Computed values

Task: estimate the PET-OMat-S (machine-learned potential) result for CsCl-type CoSi (+6.75% shear, axes [001] and [110]).
Answer: lowest Γ-point phonon frequency excluding acoustic modes (imaginary reported as negative) 194.6 1/cm

Q: What does MACE-MPA-0 (machine-learned potential) give for LiLa2NbO6 (space group P21/c) (remark: without LO-TO splitting)?
A: The highest Γ-point phonon frequency is 689 1/cm.

Task: estimate the PBEsol result for Mg2ZnSe2Te (space group I-4m2).
Answer: bulk modulus 48 GPa

Task: estimate the r2SCAN+SOC result for Sr2TlInBr5Cl (space group P1).
Answer: calculated electronic band gap 3.63 eV

Q: What does PET-OMat-S (machine-learned potential) give for LuNi4Ge (space group F-43m) (remark: without LO-TO splitting)?
A: The highest Γ-point phonon frequency is 343 1/cm.

Task: estimate the r2SCAN-L result for Cr3Si (space group Fm-3m) (+0.8% uniaxial strain along [001]) (remark: doubtful).
Answer: density of electronic states g(E) within roughly 0.2 eV on either side of the Fermi level 0.497 states/eV per atom, mean magnitude of the group velocity on the Fermi surface 2.776 10⁵ m/s, DOS spin polarization near EF -84.38 %, maximum local spin moment 1.642 μB, energy relative to the unstrained structure 0.188 meV/atom and σ (uniaxial, tension positive) 1.894 GPa

Task: estimate the r2SCAN result for InAlB2P4 (space group Pm).
Answer: mean atomic volume 17.1 Å³ per atom

Q: What does r2SCAN give for Zn4SSe2Te (space group R3m)?
A: The effective mass of electrons is 0.14 m_0.

Q: What does PBEsol give for zinc-blende MgSe (-1.2% isotropic strain within the (111) plane)?
A: The mean atomic volume is 25.8 Å³ per atom.

Task: estimate the LDA result for Mg2ZrS4 (space group C2/m).
Answer: harmonic mean of the directional hole effective masses 0.501 m_0

Q: What does LDA give for IrCu2Al4 (space group Cmmm)?
A: The enthalpy of formation is -0.47 eV atom⁻¹.

Task: estimate the LDA result for Ca2MgSe3 (space group P-3m1).
Answer: effective mass of electrons 0.39 m_0